Computed values

CuS (I4/mmm) | PBE | crystallographic density Dx: 4.53 g/cm^3 | ΔE vs. competing phases: 202 meV atom⁻¹ | energy of cohesion: 3.29 eV/atom | Fermi-level density of states: 0.73 per eV per atom; vs experimental value: CuS (P63/mmc): cohesive energy 670.2 kJ/mol (standard enthalpy of atomisation at 298 K); CuS (hexagonal, P63/mmc): density 4.68 g/cm³ (293 K)
SnAg₂Te₃ (Cc, monoclinic) | r2SCAN | magnetic moment per atom: 0.00 μB/atom
AgLi₅S₃ (Imm2, orthorhombic) | DD-r²SCANH with spin-orbit coupling | computed band gap: 4.57 eV
Cs₂SbBr₆ (R3̄m, rhombohedral) | r2SCAN | crystallographic density Dx: 4.34 g/cm^3 | ΔE vs. competing phases: 15 meV atom⁻¹ | energy of cohesion: 2.62 eV/atom | Fermi-level density of states: 0.46 per eV per atom
InPaO4 (C2/c) | DD-r²SCANH with spin-orbit coupling | computed band gap: 5.13 eV
SnIn₂Br₆ (R3, rhombohedral) | r2SCAN | ε_elec from r2SCAN: 4.48
HfFe₂N₂ (P3̄m1, trigonal) | a learned potential, which relaxed it where DFT didn't | MLIP equilibrium volume V0: 11.33 Å3/atom | formation energy from geometry optimization with a machine learning interatomic potential alone: -0.665 eV/atom | energy above the hull after geometry optimization with a machine-learning force field alone: 187 meV atom⁻¹
Ni4RhH4 (I4/m) | r2SCAN | mean atomic volume: 7.2 Å3/atom